Computed values

According to PBEsol, the band of the O-H stretch of OH bonded to Hf and Si (one mode per cell) at the reacting site after the step O-HfBr3* + H2O → O-HfBr2(OH)* + HBr (earlier: HfBr4 binds at O-H and loses Br as HBr) on hydroxylated α-cristobalite SiO₂(101) (single silanols, 4.9 OH/nm²) (slab model with a cell area of 1.6 nm²) (remark: the product may have lower forms) has an avg. bond length (stretching bonds) of 0.979 angstrom.